First-principles data

HSE run on In2Ag6Au in C2/m finished: volume = 19 Å³ per atom
PET-OMat-S (machine-learned potential) run on TiHf3As4 in P3m1 finished: volume = 19 Å³ per atom